| Compound | System | Theory | Remark | Result |
|---|---|---|---|---|
| acid dissociation [Sb(H3SiO4)(OH)2(H2O)] ⇌ [Sb(H2SiO4)(OH)2(H2O)]⁻ + H⁺ in water | ligand, in any protonation state: silicate | ωB97M-V/SMD//B3LYP-D4 with no outer waters and a literature proton hydration energy | this method missed its lab check; the method's mean absolute error on like measurements is 4.1 log units | acid dissociation constant (pKa) at 25 °C 11.0; standard reaction Gibbs energy at 25 °C 62.6 kJ mol⁻¹ |
| ionization equilibrium [In(OH)2(H2O)4]⁺ ⇌ H⁺ + [In(OH)3(H2O)3] in aqueous media | - | ωB97M-V/SMD//B3LYP-D4 with 12 explicit outer waters | this method missed its lab check; the method's mean absolute error on like measurements is 1.6 log units | acid dissociation constant (pKa) at 25 °C 7.7; standard reaction Gibbs energy at 25 °C 44.1 kJ mol⁻¹ |
| acid–base equilibrium [Co(C2H3N3)(H2O)5]³⁺ ⇌ H⁺ + [Co(C2H3N3)(OH)(H2O)4]²⁺ in aqueous medium | ligand, in any protonation state: 1,2,4-triazole | LC-ωPBE-D3(BJ)/SMD//B3LYP-D4 with no outer waters and a literature proton hydration energy | the same calculation in ωB97M-V/SMD missed its lab check; the method's mean absolute error on like measurements is 4.1 log units | acid dissociation constant (pKa) at 25 °C -3.3 |
| the aqueous equilibrium [Cu(C6H5O7)(H2O)3]⁻ ⇌ [Cu(C6H5O7)(OH)(H2O)]²⁻ + H2O + H⁺ | ligand, in any protonation state: citrate | ωB97M-V/SMD//B3LYP-D4 with no outer waters and a literature proton hydration energy | this method missed its lab check; the method's mean absolute error on like measurements is 4.1 log units | acid dissociation constant (pKa) at 25 °C 7.7; standard reaction Gibbs energy at 25 °C 44.0 kJ mol⁻¹ |
| reaction [Bi(OH)3] + H2O ⇌ [Bi(OH)4]⁻ + H⁺ in aqueous solution | - | r²SCAN-D4/SMD//B3LYP-D4 with no outer waters and a literature proton hydration energy | the same calculation in ωB97M-V/SMD missed its lab check; the method's mean absolute error on like measurements is 4.0 log units | acid dissociation constant (pKa) at 25 °C 16.4 |
| ionization equilibrium [Ru(OH)2(H2O)4]⁺ ⇌ H⁺ + [Ru(OH)3(H2O)3] in aqueous media | - | r²SCAN-D4/SMD//B3LYP-D4 with no outer waters and a literature proton hydration energy | the same calculation in ωB97M-V/SMD missed its lab check; the method's mean absolute error on like measurements is 4.0 log units | acid dissociation constant (pKa) at 25 °C 7.6 |
| conversion of [Ge(H2PO4)(OH)3(H2O)] to [Ge(HPO4)(OH)3]⁻ in water by H⁺ dissociation coupled with H2O elimination | ligand, in any protonation state: phosphate | DLPNO-CCSD(T)/CBS//B3LYP-D4 plus ωB97M-V/SMD solvation with no outer waters and a literature proton hydration energy | the same calculation in ωB97M-V/SMD missed its lab check; the method's mean absolute error on like measurements is 4.4 log units | acid dissociation constant (pKa) at 25 °C -2.2 |
| acid dissociation [TiO(C3H2O4)(H2O)3] ⇌ [Ti(C3H2O4)(OH)3(H2O)]⁻ + H⁺ in water | ligand, in any protonation state: malonate | LC-ωPBE-D3(BJ)/SMD//B3LYP-D4 with no outer waters and a literature proton hydration energy | the same calculation in ωB97M-V/SMD missed its lab check; the method's mean absolute error on like measurements is 4.1 log units | acid dissociation constant (pKa) at 25 °C 3.7 |